Within DFT-LDA, the YH₂Cl (112̄0) surface (#191) (slab thickness = 3.8 Å) is found to have an ionization energy of 6.03 eV. Within PBEsol+D3, the double perovskite Ba₂NaO₆I (110) surface (slab thickness = 11.7 Å) is found to have an ionization energy of 5.27 eV. Within HISS+SOC, the Al₂Ga₂P₃As (112̄0) surface (#156) (slab thickness = 3.9 Å) is found to have an ionization energy of 6.54 eV. the Mg₂RaS₃ (010) surface (#71) (slab thickness = 10.4 Å) was studied in r²SCAN, where its ionization energy equals 5.05 eV. the Cu₂Sr₃O₅ (010) surface (#71) (slab thickness = 5.9 Å) was studied in GGA-PBEsol, where its ionization energy equals 3.49 eV. the Tl₂HSBr (100) surface (#11) (slab thickness = 18.0 Å) was studied in r²SCAN, where its ionization energy equals 5.07 eV. Within r²SCAN, the (010) surface of Cs2AgCuO4 (Amm2) (10.4 Å film) is found to have an ionization energy of 3.72 eV. Within GGA-PBEsol, the (010) surface of Rb2Li2PbO4 (C2/m) (6.9 Å film) is found to have an ionization energy of 4.05 eV. Within HLE17, the scheelite WCaO₄ (101) surface (slab thickness = 9.5 Å) is found to have an ionization energy of 7.74 eV. the YHOSe (010) surface (#11) (slab thickness = 17.8 Å) was studied in GGA-PBEsol, where its ionization energy equals 4.79 eV. Within r2SCAN+D3(BJ)-ATM, the (010) surface of Cs4RhO4 (C2/m) (6.6 Å film) is found to have an ionization energy of 1.91 eV. the Zn₄HgSe₂Te₃ (112̄0) surface (#160) (slab thickness = 4.2 Å) was studied in GGA-PBEsol, where its ionization energy equals 5.46 eV. Within DFT-LDA, a 2D sheet of N₂S₃Cl₂ (#4) (layer count 3) (remark: doubtful) is found to have an ionization energy of 5.70 eV. the ThNa₂F₆ (101̄0) surface (#150) (slab thickness = 10.4 Å) was studied in r2SCAN+SOC, where its ionization energy equals 8.24 eV. A 2D sheet of SnHf₂Se₆ (#162) (layer count 3) was studied in DFT-LDA, where its ionization energy equals 5.96 eV. The (11-20) surface of CdZn3S2Te2 (P3m1) (4.1 Å film) was studied in DFT-LDA, where its ionization energy equals 5.96 eV. The (100) surface of In5P2As3 (I-4m2) (4.2 Å film) was studied in r2SCAN+D4, where its ionization energy equals 5.33 eV. Within HSE, the PdCs₂S₂ (010) surface (#36) (slab thickness = 12.5 Å) is found to have an ionization energy of 3.27 eV. A 2D sheet of α-TiCl₃ (#148) (layer count 2) was studied in r2SCAN+rVV10, where its ionization energy equals 5.58 eV. A sheet of SbS2 (C2/m) (4 layers) was studied in r2SCAN+D4, where its ionization energy equals 4.91 eV. A 2D sheet of SnPbSe₂ was studied in HSEsol (remark: doubtful), where its ionization energy equals 6.03 eV. A neutral Sn-site vacancy (6-fold site) in a sheet of Sn₂S₃ (30 atoms per supercell) was studied in TPSS (remark: doubtful), where its ionization energy equals 5.87 eV. the ScGeTaO₆ (100) surface (#102) (slab thickness = 7.0 Å) was studied in GAM, where its ionization energy equals 7.51 eV. The (11-20) surface of LiMgH3 (R-3) (9.9 Å film) was studied in rMGGAC, where its ionization energy equals 5.64 eV.